Compound, Symmetry, Case, Theory, Remark, Result
tetragonal W₂B (tungsten hemiboride), I4/mcm, under +3.6% shear between [001] and [100], SG4, -, DOS near EF (about ±0.2 eV) 0.562 states/eV per atom
orthorhombic AlPt₂Ca₂, Immm, "+1.5% strain along [001], no Poisson relaxation", r2SCAN, -, "DOS near EF (about ±0.2 eV) 0.383 states/eV per atom; total energy per atom referenced to zero strain 1.601 meV atom⁻¹; σ (uniaxial, tension positive) 1.608 GPa"
MnCo7, Fm-3m, "+2% biaxial strain in the (001) plane, other dimensions held", LAK, -, DOS near EF (about ±0.2 eV) 0.571 states/eV per atom; DOS spin polarization near EF -58.05 %; largest single-site spin moment (m_max) 3.366 μ_B
ZrNbPt2Pd4, P4/mmm, -, WC, -, DOS near EF (about ±0.2 eV) 0.923 states/eV per atom
rhombohedral Zr₂WVC₄, R3̄m, -, PBEsol, -, DOS near EF (about ±0.2 eV) 0.380 states/eV per atom
tetragonal Fe₇Mn, I4/mmm, -, PBEsol, -, DOS near EF (about ±0.2 eV) 0.986 states/eV per atom; DOS spin polarization near EF 43.21 %; largest single-site spin moment (m_max) 2.253 μ_B
monoclinic SnNbZrS₆, Cm, -, rev-vdW-DF2, -, DOS near EF (about ±0.2 eV) 0.303 states/eV per atom
monoclinic NbTaPdTe₆, Cm, -, rVV10, -, DOS near EF (about ±0.2 eV) 0.296 states/eV per atom
tetragonal Al₅AgNi₄, P4/mmm, -, PBEsol, doubtful, DOS near EF (about ±0.2 eV) 0.371 states/eV per atom
Al4Bi2SeS, I-4m2, -, OFR2, -, DOS near EF (about ±0.2 eV) 0.282 states/eV per atom
monoclinic Ag₅Y, C2/m, keeping the ScAg₅ lattice, TM, -, DOS near EF (about ±0.2 eV) 0.442 states/eV per atom
tetragonal InCuCo, I4mm, external pressure of 4 GPa, WC, -, DOS near EF (about ±0.2 eV) 0.694 states/eV per atom; avg. Fermi velocity vF 2.825 10⁵ m/s